Cr$_{12}$Fe$_{2}$Ru (I4/m, No. 87) by PET-OMat-S (machine-learned potential) → energy of formation 0.08 eV per atom
BaIrSbO6 (P312), (11-20) surface, 10.6 Å film by r2SCAN → mean distance to the nearest neighbour 1.981 Å, distance between the film's outermost nuclei 10.68 Å, shortest distance between two atoms 1.716 Å
Sc$_{6}$Cu$_{2}$O (P2$_{1}$/c, No. 14), neutral oxygen vacancy defect, 36-atom cell, μ$_{i}$ = μ$_{i}$(pure element) by PBEsol → defect formation energy 6.52 eV
In$_{3}$AlAs$_{2}$Sb$_{2}$ (Pmm2, No. 25) by r2SCAN → lattice constant a 4.396 Å, lattice constant b 4.418 Å, lattice constant c 12.44 Å
SrCd2 (Imma), (110) surface, 8.5 Å film by SOGGA → density of states within about 0.2 eV of the Fermi level 0.726 states/eV per atom
(110)-oriented Ir$_{3}$CuAl$_{4}$ surface (P4/mmm, No. 123), film 8.4 angstroms in thickness by r2SCAN → mean distance to the nearest neighbour 2.536 Å, distance between the film's outermost nuclei 6.604 Å, shortest distance between two atoms 2.498 Å
NiAg2Al5 (R3m), Au substituting for Ag (next to 6 Ag and 6 Al), 1 in 8 by HISS → density of states within about 0.4 eV of the Fermi level 0.280 states/eV per atom
In$_{3}$Se$_{4}$ (R-3m, No. 166), indium-site iron (3-fold site), 1 out of 12 by r2SCAN+D3(BJ) → lattice constant a 3.979 Å, lattice constant c 37.98 Å, change in volume per atom -1.608 %
Rb2PdAgF6 (I4/mmm), neutral Rb vacancy, 30-atom cell by PBEsol+DMFT → largest lasting moment of a d shell in the paramagnet 1.332 μB, largest instantaneous moment of a d shell 1.609 μB
CeH2P2O6, ultrathin sheet by PBEsol → lattice constant a 5.724 Å, height between the outermost atoms 6.226 Å
Sc$_{3}$AgAl$_{3}$Ge$_{2}$ (P31m, No. 157), neutral antisite aluminum on the scandium sublattice, 27-atom cell, μ$_{i}$ = μ$_{i}$(pure element) by PBEsol → defect formation energy 2.12 eV
V$_{4}$Mn$_{7}$NiGa$_{4}$ (P-43m, No. 215) by BEEF-vdW (remark: doubtful: it includes the strain energy of another functional's geometry) → energy of formation -0.20 eV per atom
VNiSi (Pnma), (010) surface, 5.3 Å film by PBEsol (remark: doubtful) → surface energy 2.94 J/m²
Ta$_{3}$NbCo$_{8}$ (P3m1, No. 156), cobalt-site iron (site 3 of 4), 1 out of 24 by PBEsol → density of states within about 0.4 eV of the Fermi level 1.391 states/eV per atom, spin polarisation near the Fermi level -4.01 %, largest spin moment on one atom 1.291 μB
(110)-oriented HfZr$_{4}$N surface (P-1, No. 2), film 11.1 angstroms in thickness by HSE03 → density of states within about 0.2 eV of the Fermi level 0.735 states/eV per atom
IrGe$_{4}$ (P3$_{1}$21, No. 152), iridium-site antimony, 1 out of 6 by r2SCAN → density of states within about 0.4 eV of the Fermi level 0.278 states/eV per atom
BaZn$_{2}$Al$_{2}$Ga$_{3}$ (Cm, No. 8) by r2SCAN+SOC → density of states within about 0.4 eV of the Fermi level 0.255 states/eV per atom
HgZn$_{2}$S$_{3}$, slab cut parallel to the (11-20) plane, approximately 8 Å thick, indexed in the unit cell of the ordered structure by HSEsol → ionization potential 6.56 eV
Y$_{6}$RhZn (C2/m, No. 12), zinc-site silver, 1 out of 4 by PBEsol → substitution energy 0.09 eV
Co$_{4}$Pd (P-3m1, No. 164) by LDA (remark: doubtful: it includes the strain energy of another functional's geometry) → energy of formation 0.10 eV per atom
HfSiC$_{2}$ (P-4m2, No. 115), carbon-site boron, 1 out of 16 by PBEsol+SOC (remark: doubtful: the moment doesn't fit the electron count, so bands are partly filled on this k-mesh) → net spin moment of the cell 0.897 μB, largest spin moment on one atom 0.247 μB, largest orbital moment on one atom, in size 0.008 μB
KFeAlH$_{6}$ (C2, No. 5) by PBEsol+DMFT → calculated band gap 1.19 eV
(010)-oriented Ga$_{5}$NPAs$_{3}$ surface (Imm2, No. 44), film 7.6 angstroms in thickness by r2SCAN → surface energy 0.67 J/m²
ZnIn2GeN4 (I-42m), (100) surface, 11.9 Å film by HISS → electron affinity 5.95 eV
(100)-oriented WFePt$_{2}$ surface (I4/mmm, No. 139), film 7.5 angstroms in thickness by PBEsol → surface energy 2.81 J/m²
AlIrMo5Ru (Pmm2, No. 25), neutral antisite molybdenum on the ruthenium sublattice, calculated in a cell of 32 atoms by PBEsol → density of states within about 0.4 eV of the Fermi level 0.654 states/eV per atom
Hf$_{7}$C$_{2}$N$_{5}$ (I4/mmm, No. 139), hafnium-site molybdenum (site 3 of 4), 14.3% Mo doping by vdW-DF-C09 → density of states within about 0.4 eV of the Fermi level 0.321 states/eV per atom
(001)-oriented Sc$_{5}$Rh$_{6}$Ga surface (Immm, No. 71), film 13.3 angstroms in thickness by r2SCAN → calculated band gap 0.00 eV
rocksalt AmAs by PBEsol → elastic constant C44 25.37 GPa, largest spin moment on one atom 5.850 μB, Poisson's ratio (Hill average) 0.252, longitudinal speed of sound in a polycrystal 3.513 km/s, transverse speed of sound in a polycrystal 2.024 km/s, elastic Debye temperature 230.2 K
La$_{2}$Pd$_{4}$GeAs$_{3}$ (P-4m2, No. 115), neutral palladium vacancy defect (site 3 of 3), 30-atom cell, μ$_{i}$ = μ$_{i}$(pure element) by r2SCAN → defect formation energy 1.48 eV
Ti$_{5}$Zn$_{2}$Ga$_{5}$ (C2/m, No. 12), neutral zinc vacancy defect, simulation box of 36 atoms by HSE06 → density of states within about 0.4 eV of the Fermi level 0.428 states/eV per atom
(100)-oriented YFeSi surface (P4/nmm, No. 129), film 12.0 angstroms in thickness by rev-vdW-DF2 → net moment 0.21 μB per atom